Task: estimate the MACE-MPA-0 (machine-learned potential) result for MgPb3S4 (Pm-3m) (remark: doubtful: the cell and its end members may not have kept one structure).
Answer: energy of mixing ΔE_mix (reference states: PbS and MgS, both in space group Fm-3m) 123.0 meV per atom